Cs2KInCl6 (R-3) was studied in PBEsol (remark: doubtful: the cell and its end members may not have kept one structure), where its energy of mixing from K3InCl6 and Cs3InCl6 in the R-3 structure equals -21.08 meV/atom.